gas-phase ligand exchange between Si(CH3)4 and SiH2Cl2 to form SiCl(CH3)3 and SiH2ClCH3
functional: ωB97M-V//ωB97X-D3(BJ)
remark: not checked against measurements
activation enthalpy at 298 K (from separated reactants, singlet path): 217.7 kJ/mol

gas-phase reaction Al(CH3CH(CH3)O)(CH3)2 + B(OH)(OSiH3)2 → Al(OB(OSiH3)2)(CH3CH(CH3)O)(CH3) + CH4, second reactant: a molecular model of boron's hydroxyl; surface modeled: silica
functional: ωB97M-V//ωB97X-D3(BJ)
remark: not checked against measurements
activation enthalpy at 298 K (from separated reactants, singlet path): -14.2 kJ/mol

gas-phase reaction cyclo[CH(SiI3)CHCHCHCH] → cyclo[CHCHCHCHCHI] + SiI2
functional: rev-vdW-DF2//PBE0-D3(BJ)
remark: the same calculation in ωB97M-V missed its lab check on main-group barriers; the saddle lies below the separated products
activation enthalpy at 298 K (one step): 213.3 kJ/mol

gas-phase reaction CH3CH2OH + cyclo[OSiH2OSiH2] → CH3CH2OSiH2OSiH2OH, second reactant: a molecular model of a siloxane ring of two Si; surface modeled: silica
functional: PW6B95-D3(BJ)//ωB97X-D3(BJ)
remark: not checked against measurements
activation enthalpy at 298 K (from separated reactants, singlet path): 21.3 kJ/mol